crystal & case & theory & remark & result \\
\hline
Ir–H bond scission of IrH* to Ir* + H* over Ir(111) & - & RPBE//rev-vdW-DF2 & - & activation energy from the adsorbed reactant 0.46 eV \\
CHNH$_{2}$* dissociation to CNH$_{2}$* + H* on the CoAl(110) surface exposing both Al and Co & - & RPBE//rev-vdW-DF2 & the saddle is mainly another motion than the bond's breaking & activation energy from the adsorbed reactant 0.19 eV \\
the reaction AlCl3I* → AlCl2I* + Cl* on Al-terminated θ-CuAl2(001) & - & optB88-vdW//rev-vdW-DF2 & the same calculation in rev-vdW-DF2 missed its lab check & activation energy from the adsorbed reactant 0.21 eV \\
the reaction N2H4* → 2 NH2* on Mo(110) precovered with 12.5 NH per nm² & 1.12 nm² cell & RPBE//rev-vdW-DF2 & the barrier may be too high, as the path starts above the reactants' lowest state; the reactant is unbound in this method, so this means little & activation energy from the adsorbed reactant 1.40 eV \\
I atom transfer from adsorbed SiI$_{3}$ to the Si-terminated CoSi$_{2}$(111) surface, leaving SiI$_{2}$* & - & RPBE//rev-vdW-DF2 & - & activation energy from the adsorbed reactant 0.10 eV \\
Al–Br bond scission on Al-terminated Al$_{3}$Ti(110) (*Al(N(CH$_{3}$)$_{2}$)Br$_{2}$ → *Al(N(CH$_{3}$)$_{2}$)Br + *Br) & - & optB88-vdW//rev-vdW-DF2 & the same calculation in rev-vdW-DF2 missed its lab check & activation energy from the adsorbed reactant 0.16 eV; transition-state energy referenced to the vapor-phase reactant -2.41 eV \\
bond scission of adsorbed N(CH$_{3}$)$_{2}$ that gives CH$_{3}$NCH$_{2}$* and H* on ruthenium (0001) & - & rev-vdW-DF2 & this method missed its lab check & activation energy from the adsorbed reactant 0.41 eV \\
H-elimination step cyclo[CCH(O)CH$_{2}$CH$_{2}$CCHCH$_{2}$CH]* → cyclo[CCH(O)CH$_{2}$CH$_{2}$CCHCHCH]* + H* on an Rh(211) slab & - & RPBE//rev-vdW-DF2 & - & activation energy from the adsorbed reactant 0.53 eV \\
reaction Al(CH3)3* → Al(CH3)2* + CH3* on Al/Ni-terminated NiAl(110) precovered with 0.6 iPr-amd per nm² & 1.64 nm² cell, iPr-amd: N,N'-diisopropylacetamidinate & r2SCAN+rVV10//rev-vdW-DF2 & the same calculation in rev-vdW-DF2 missed its lab check on clean surfaces' barriers & activation energy from the adsorbed reactant 0.07 eV; transition-state energy referenced to the vapor-phase reactant -1.04 eV \\
reaction cyclo[CH(SiCl)CHCHCHCH]* → (Cp)* + SiCl* on Ni/Si-terminated NiSi(010) (axes b < a < c) & - & r2SCAN+rVV10//rev-vdW-DF2 & the same calculation in rev-vdW-DF2 missed its lab check & activation energy from the adsorbed reactant 0.79 eV \\
bond cleavage in TaCl$_{5}$* yielding TaCl$_{4}$* + Cl* on ε-TaN(10-11) terminated by N atoms & - & rev-vdW-DF2 & this method missed its lab check; it probably has a faster way to split & activation energy from the adsorbed reactant 0.03 eV; transition-state energy referenced to the vapor-phase reactant -4.13 eV \\
elementary step SiHF$_{3}$* → SiF$_{3}$* + H* on the Si-terminated (011) surface of MnP-type RhSi (axes b < a < c) & - & optB88-vdW//rev-vdW-DF2 & the same calculation in rev-vdW-DF2 missed its lab check; the saddle is mainly another motion than the bond's breaking & activation energy from the adsorbed reactant 0.05 eV; transition-state energy referenced to the vapor-phase reactant -0.26 eV \\
the reaction TiBr3* → TiBr2* + Br* on Si-terminated C49-TiSi2(021) (axes a < c < b) & - & r2SCAN+rVV10//rev-vdW-DF2 & the same calculation in rev-vdW-DF2 missed its lab check; the surface itself rearranges & activation energy from the adsorbed reactant 0.59 eV \\
H atom transfer from adsorbed CH$_{3}$CH$_{2}$CH$_{2}$C to the Si-terminated (112) surface of tetragonal WSi$_{2}$, leaving CH$_{3}$CH$_{2}$CHC* & - & r2SCAN+rVV10//rev-vdW-DF2 & the same calculation in rev-vdW-DF2 missed its lab check & activation energy from the adsorbed reactant 1.17 eV \\
reaction Mo(N(CH3)2)2(NH3)* → Mo(HN(CH3)2)(N(CH3)2)(NH2)* on Mo/N-terminated β-Mo2N(001) & - & RPBE//rev-vdW-DF2 & close to its periodic image, so may depend on the cell's size; further bonds break past the saddle & activation energy from the adsorbed reactant 1.30 eV \\
the reaction Ti(N(CH3)2)2(NH3)Cl2* → Ti(N(CH3)2)2Cl2* + NH3* on N/Ti-terminated TiN(100) & - & RPBE//rev-vdW-DF2 & - & activation energy from the adsorbed reactant 0.98 eV \\